First-principles data

With MACE-MPA-0 (machine-learned potential), we obtain for the (10-10) surface of Mn (space group P63/mmc) (8.5 Å film) a surface energy of 2.42 J/m².